First-principles data

* Mn-Pt-Co-Ni compound MnPt4CoNi3 (Imm2), +3% equibiaxial strain in (001): N12 N(E) within ~0.2 eV of EF 1.139 states/eV per atom, spin polarization near EF -35.99 %, largest local spin magnetic moment μ_spin 3.240 Bohr magnetons
* TaTiCo3Cu (R3m): r2SCAN+SOC N(E) within ~0.2 eV of EF 1.145 states/eV per atom
* Ba2FePbO6 (Fm-3m): PBEsol (remark: not the ground state) N(E) within ~0.2 eV of EF 0.119 states/eV per atom, spin polarization near EF -28.39 %, largest local spin magnetic moment μ_spin 2.597 Bohr magnetons
* iron aluminum silicide (FeAlSi2) (Cmcm), +3% uniaxial deformation along [001]: TPSS N(E) within ~0.2 eV of EF 0.358 states/eV per atom